First-principles data

ordered CuIn0.5Ga0.5Se1.5S0.5 (Cm); DFT-r2SCAN (remark: doubtful: the gap is so narrow that the bands may be inverted); orientationally averaged effective hole mass (harmonic average) 0.172 m_e
CsKIn2Cl6 (R3); WC; orientationally averaged effective hole mass (harmonic average) 1.062 m_e
ScSbO3 (R3m); DFT-HSE06 (remark: doubtful); orientationally averaged effective hole mass (harmonic average) 1.783 m_e
CsHSe (I4mm); TM (remark: doubtful); orientationally averaged effective hole mass (harmonic average) 1.194 m_e
Ag2AlBSe4 (I-4); DFT-HSE06 (remark: doubtful); orientationally averaged effective hole mass (harmonic average) 0.737 m_e
CaBiS2Br (C2/m); TASK; orientationally averaged effective hole mass (harmonic average) 2.179 m_e
ordered Rb0.5K0.5Sr0.75Ca0.25Bi (Fmm2); r2SCAN+D3(BJ) (remark: doubtful); orientationally averaged effective hole mass (harmonic average) 1.056 m_e
Cs2Cd2OSe2 (C2/m); DFT (LDA); orientationally averaged effective hole mass (harmonic average) 0.553 m_e